Calculated properties

## polar orthorhombic (Pca21) ZrO<sub>2</sub> with La on 6.25% of the cation sites and H on 3.12% of the anion sites, fully relaxed Zr<sub>30</sub>La<sub>2</sub>O<sub>62</sub>H<sub>2</sub> supercell, one special quasi-random structure
r2SCAN+rVV10 results
Q<sub>Bader</sub>(La), mean: 2.12 e
Q<sub>Bader</sub>(O), mean: -1.34 e